First-principles data

Within hybrid DFT (HSE06), neutral V_Cl (site 1 of 3) in Cs₂AgCl₃ [Pnma] (48-atom cell, from the pure elements) is found to have a formation enthalpy of 3.72 eV.